We ran PBEsol0 on In3Ga3Sb2As4(0 1 0) in Cm, monoclinic (12.8 Å film) and found that its computed minimum direct band gap is 1.664 eV.
We ran DFT-PBEsol on the (0 0 1) facet of zirconium nitride fluoride (ZrNF) in P21/c, monoclinic (10.6 Å film) and found that its ionization energy is 3.0 eV.
We ran DFT-PBE on MoSi2-type Ti2Zn in I4/mmm and found that its lattice parameter a is 3.007 Å, its cell length c is 10.83 Å, its mass per unit volume is 5.465 g/cm^3, its ⟨dNN⟩ is 2.774 Å and its minimum nearest-neighbour distance is 2.774 Å. As measured, it has a = 3.036, c = 10.678 Å (C11_b (MoSi2 type)).
When In4Se3S in Cm is calculated with r2SCAN+rVV10, the electron effective mass m* is 0.12 m_0.
We ran RPBE on an ultrathin sheet of TaMoSe4 and found that its electron work function is 5.3 eV.
We ran DFT-r2SCAN on Nb2Se3(0 1 0) in P21/m, monoclinic (3.4 Å film) and found that its ionization energy is 4.8 eV.
When the point defect v_{La}[0] in LaNiBN in P4/nmm, tetragonal (32-atom cell, from the pure elements) is calculated with DFT-r2SCAN (remark: doubtful: it includes the strain energy of another functional's geometry), the E_f is 4.0 eV.
When ScNbSi4(1 1 0) in F222, orthorhombic (6.4 Å film) is calculated with DFT-PBEsol, the ⟨dNN⟩ is 2.472 Å, the slab thickness between the outermost nuclei is 5.575 Å and the minimum nearest-neighbour distance is 2.350 Å.